Computed values

| Crystal | Space group | System | Functional | Remark | Result | expt. |
|---|---|---|---|---|---|---|
| ZrSnSe2Te2 | P3m1 | on the lattice of ZrTiSe2Te2 | HISS | - | theoretical band gap 0.0 eV | - |
| NNi3 | #182 | under biaxial strain of +2.4% in the (10-10) plane | r2SCAN meta-GGA | - | N(E) within ~0.2 eV of EF 0.581 states/eV per atom; energy difference ΔE with respect to the unstrained lattice 10.03 meV/atom; average in-plane normal stress (+ tensile, − compressive) 6.733 GPa | - |
| Na2CdGeSe4 | I-4 | - | DFT (PBEsol) | - | K0 24 GPa | - |
| Br3ClNa2Pd | #38 | - | SevenNet-0 (machine-learned potential) | without LO-TO splitting | maximum zone-center phonon frequency (no LO-TO splitting) 295 cm^-1 | - |
| CuGeTi2 | #123 | under biaxial strain of +0.5% in the (001) plane | optPBE-vdW | - | N(E) within ~0.2 eV of EF 1.021 states/eV per atom; average Fermi velocity 2.455 10⁵ m/s; energy difference ΔE with respect to the unstrained lattice 0.274 meV/atom; average in-plane normal stress (+ tensile, − compressive) 0.518 GPa | - |
| HfZr3O8 | I-42m | - | r2SCAN meta-GGA | - | mean atomic volume 11 Å3/atom | - |
| InSn | #123 | P = 1 GPa | rMS-RPBEl | - | theoretical band gap 0.0 eV | InSn (phase not stated) at ambient pressure: band gap 0 eV (a metal, no gap) |
| Bi2GeSe4 | #166 | P = 1.5 GPa | r2SCAN+rVV10 | - | mean atomic volume 26 Å3/atom | - |
| Au2In2La | #139 | - | DFT (PBEsol) | - | lowest optical-branch frequency at the BZ center (negative for an imaginary mode) 44.10 cm^-1; phonon-limited basal-plane resistivity at 300 K 18.07 micro-ohm cm; 300 K lattice-scattering resistivity along c 33.97 micro-ohm cm; total EPC strength λ 0.519; electronic mean free path at T = 300 K 6.703 nm | - |
| H3LiMg | #161 | - | DFT (PBEsol) | - | εs 11 | - |
| S3Zr | #11 | - | MACE-MPA-0+D3(BJ) (machine-learned potential) | without LO-TO splitting | maximum zone-center phonon frequency (no LO-TO splitting) 491 cm^-1 | highest zone-centre phonon 530 cm⁻¹ (298 K, Ag mode, Raman) |
| Mg5Se2Te3 | #119 | +1.6% uniaxial strain parallel to [001] | r2SCAN meta-GGA | - | theoretical band gap 2.8 eV | - |
| Ag2BaS2 | #164 | - | M08-SO | - | theoretical minimum vertical band gap 3.707 eV | - |
| LiPRuZr | #216 | - | DFT-LDA | - | theoretical minimum vertical band gap 1.998 eV | - |
| GePb2Sn | #156 | under biaxial strain of -1.6% in the (0001) plane | HSE06 hybrid DFT | - | mean atomic volume 34 Å3/atom | - |
| BInLi2S4 | #82 | - | HSE06 hybrid DFT | - | ρ 2.970 g cm⁻³; average nearest-neighbour interatomic distance 2.131 angstrom; a-axis length 5.513 angstrom; c-axis length 9.851 angstrom; In-site bond length averaged over the 4 nearest neighbours 2.468 angstrom | - |